Calculated properties

| Formula | Symmetry | System | Method | Remark | Result |
|---|---|---|---|---|---|
| h-ditungsten trinitride | - | isolated sheet, 3 layers thick | optB88-vdW | - | vacuum work function 7.22 eV |
| FeNiGa2 | P4/mmm | Zn on the Fe site (Zn_{Fe}), sublattice concentration 1/8 | GGA-PBEsol | doubtful | density of states within about 0.4 eV of the Fermi energy 0.396 states/eV per atom; spin polarization near E_F -0.04 %; cell spin magnetic moment 2.478 Bohr magnetons; max. atomic spin moment m_s 1.635 Bohr magnetons |
| TiSTe | R-3m | isolated sheet, 3 layers thick | MS-PBEl | - | density of states within about 0.2 eV of the Fermi energy 0.387 states/eV per atom |
| Nb2Au3 | I4/mmm | (110) face, 6.1-Å-thick slab | r²SCAN | - | density of states within about 0.2 eV of the Fermi energy 0.768 states/eV per atom |
| Mg2Y4MnCrB2 | I4/mmm | - | GGA-PBEsol | - | incompressibility 68 GPa |
| Cu8Ge | I4/mmm | - | mBEEF | - | calculated band gap 0.00 eV |
| Bi5Sb7 | Cm | (010) face, 19.9-Å-thick slab | GGA-PBEsol | - | IP 4.29 eV |
| InGa7P5As3 | Pm | N substituting for P (site 1 of 5), 1 in 10 | HSE06 | - | calculated widest gap in the density of states around E_F 0.408 eV; calculated occupied-unoccupied gap 0.408 eV |
| Pb3Zr2TiO9 | P3m1 | neutral O vacancy defect (Vac_{O}) (next to 1 Ti and 1 Zr), vs. pure elements, 30 atoms/cell | SevenNet-0+D3(BJ) (machine-learned potential) | - | ΔE_f 4.75 eV |
| ordered Mg0.2Cd0.4Hg0.4Te | R3m | (11-20) face, 6.9-Å-thick slab | GGA-PBEsol | - | EA 3.90 eV |
| Nb2Ru | I4/mmm | (001) face, 9.6-Å-thick slab | HSE06 | - | density of states within about 0.2 eV of the Fermi energy 1.213 states/eV per atom |
| SrAuSbTe3 | P21/m | (010) surface, 6.6 Å film | mTASK | - | EA 3.07 eV |
| In5Se8 | I-4m2 | neutral In-on-Se antisite (3-fold site), 26-atom cell, Se-rich | HSE06 | doubtful: it includes the strain energy of another functional's geometry | ΔE_f 0.28 eV |
| HfSeTe | Cm | neutral Se vacancy defect (Vac_{Se}) (site 3 of 3), vs. pure elements, 27 atoms/cell | r2SCAN+D3(BJ) | - | ΔE_f 4.10 eV |
| CsAuSe2S | C2/c | (001) surface, 14.1 Å film | sX-LDA | - | IP 5.43 eV |
| Sn3Ge4S3Se4 | Cm | Li on the Ge site (Li_{Ge}) (site 2 of 4), sublattice concentration 1/12 | r²SCAN | - | energy of substitution -2.04 eV |
| Ti8Al3 | C2/m | Zn on the Al site (Zn_{Al}) (next to 12 Ti), sublattice concentration 1/9 | r²SCAN | - | density of states within about 0.4 eV of the Fermi energy 0.980 states/eV per atom |
| Mg2Zr4In9Pb | P1 | long dopant–dopant distance | HSE06 | doubtful: it includes the strain energy of another functional's geometry | pair binding energy (negative = bound) -0.083 eV |
| cadmium bromide | R-3m | isolated sheet, 1 ML | HSE06+D3 | - | mean nearest-neighbour (NN) spacing 2.795 Å; thickness between the outermost atoms 3.123 Å; lattice parameter along the a axis 4.015 Å |
| Na2LiCoH6 | P-3m1 | - | TM | doubtful: it includes the strain energy of another functional's geometry | ΔH_f -0.30 eV per atom |
| Ta2NbCoWMo4 | Cm | - | r²SCAN | - | magnetic moment per atom 0.21 μB/atom |
| LaNiAs2 | P4/nmm | (100) face, 7.9-Å-thick slab | HSE12 | - | density of states within about 0.2 eV of the Fermi energy 0.336 states/eV per atom |
| Pt2NiZn | I4/mmm | (100) surface, 9.7 Å film | AM05 | doubtful: it includes the strain energy of another functional's geometry | specific surface energy 2.33 J/m^2 |
| ordered AgTe0.5S1.5 | Cc | (010) face, 17.0-Å-thick slab | HSE06 | - | EA 3.31 eV |
| NaCrSe2 | R3m | (11-20) surface, 9.3 Å film | r²SCAN | - | specific surface energy 0.76 J/m^2 |
| Ta2NbW3 | Cmmm | (010) surface, 6.8 Å film | HSE12 | - | vacuum work function 4.92 eV |
| Pt2Co3NiCu6 | Cm | - | EAM (force field) | - | polycrystalline transverse sound velocity 2.178 km s⁻¹; θ_D from the mean sound velocity 321.6 K |
| PbClI | P4/nmm | (100) face, 7.1-Å-thick slab | HSE06 | - | EA 3.95 eV |
| W4Cr5 | I4/mmm | neutral interstitial O (O_{i}), Cr-rich limit, 27-atom supercell | r²SCAN | doubtful | ΔE_f 1.32 eV |
| ordered Mg0.25Zn0.75CN2 | R-3m | - | r²SCAN | - | ΔH_f -0.29 eV per atom |
| NbSi7C8 | P-4m2 | neutral Nb vacancy defect (Vac_{Nb}), 64-atom supercell | optB88-vdW | - | density of states within about 0.4 eV of the Fermi energy 0.139 states/eV per atom |
| TiMn2O6 | P-31m | - | GGA-PBEsol | not the ground state | magnetic moment per atom 0.67 μB/atom |